First-principles data

formula, case, method, displacement of Rh from the lattice site [Å]
cubic diamond (carbon), "Rh(C) center, charge state +1", r2SCAN, 0.00